ωB97M-V//ωB97X-D3(BJ) gives the reactant complex of the gas-phase protolysis Ir(Me-amd)(CO)2 + HI → IrI(CO)2 + HMe-amd (singlet; HMe-amd: N,N'-dimethylacetamidine, Me-amd: N,N'-dimethylacetamidinate) (remark: not checked against measurements) an enthalpy relative to the separated reactants at 298 K of -34.8 kJ mol⁻¹.

ωB97M-V//ωB97X-D3(BJ) gives the pre-reaction complex of the gas-phase protolysis RhCl3 + CH3SH → Rh(CH3S)Cl2 + HCl (spin singlet) (remark: not checked against measurements; a ground state's spin is unsure) an enthalpy relative to the separated reactants at 298 K of -146.6 kJ mol⁻¹.

PBE0-D3(BJ)//ωB97X-D3(BJ) predicts that the reactant complex of the gas-phase protolysis TaH3Cp2 + HCOOH → TaH3(HCOO)Cp + CpH (singlet) (remark: not checked against measurements) has an enthalpy relative to the separated reactants at 298 K of -41.0 kJ mol⁻¹.

PW6B95-D3(BJ)//ωB97X-D3(BJ) predicts that the reactant complex of the gas-phase ligand exchange Rh(EtCp)(cod) + AlCl3 → Rh(cod)Cl + Al(EtCp)Cl2 (singlet; cod: 1,5-cyclooctadiene) (remark: not checked against measurements) has an enthalpy relative to the separated reactants at 298 K of -91.6 kJ mol⁻¹.